crystal, case, functional, remark, O 1s core-level shift (CLS) from the mean O binding energy in the pristine film [eV]
low-density amorphous InGaZnO₄ (4.75 g/cm³), "O atom (neighbours Ga at 2.00 Å (which has 4 O), In at 2.05 Å (4 O), In at 2.09 Å (6 O); 2.55 Å from the defect) at interstitial H (charge -1; as H on metal; nearest metals Ga at 1.7 Å, Zn at 1.8 Å, Ga at 3.1 Å, In at 3.4 Å and In at 3.5 Å)", r²SCAN ΔSCF, "not checked against measurements; a learned potential made the glass; usually not the lowest form at this charge; without the cell's charged background, about 0.2 eV higher per unit of positive charge", -0.37